Simulation summary

| compound | symmetry | case | theory | ΔEf [eV] |
|---|---|---|---|---|
| trigonal AlGa3In2N6 | P3m1 | v_N^{0} (site 1 of 6), 36-atom cell, from the pure elements | PBE | 1.11 |